{"formula": "As1 Eu1 O3", "sg": "#11", "xc": "r2SCAN", "Js [T]": 1.06, "degree of spin polarisation at the Fermi energy [%]": 75}
{"formula": "lithium manganese chromium oxide LiMn3CrO8", "sg": "#160", "xc": "r2SCAN+U", "Js [T]": 1.03}
{"formula": "titanium vanadium hydride TiVH4", "sg": "#123", "xc": "r2SCAN", "Js [T]": 0.50, "degree of spin polarisation at the Fermi energy [%]": 4}
{"formula": "strontium manganese nickel phosphide SrMnNiP2", "sg": "#119", "xc": "r2SCAN", "Js [T]": 0.39, "degree of spin polarisation at the Fermi energy [%]": 99}